Tricarbonyl(trimethylenemethane)ruthenium adsorbed on a full inhibitor layer of butyltrihydroxysilane (bound by Si(nBu)(OH)3 → SiC4H11O3* + H*; 2.8 per nm²) on methyl-terminated amorphous SiO2 with residual OH (2.8 Si-CH3 and 1.4 OH per nm²), a model of SiOCH (1.45 nm² cell) was studied in transition-state theory on ωB97M-V//r2SCAN+rVV10 (remark: not checked against measurements; one patch of a glass that a learned potential made; the slab may have a lower form; with estimated vibrations), where its E_a(molecular desorption, 250 °C) in the Arrhenius rate law equals 0.56 eV, its common logarithm of k_des in s⁻¹ for the molecularly adsorbed species leaving intact at 150 °C equals 10.8, its common logarithm of k_des in s⁻¹ for the molecularly adsorbed species leaving intact at 250 °C equals 12.1 and its common logarithm of k_des in s⁻¹ for the molecularly adsorbed species leaving intact at 350 °C equals 13.0.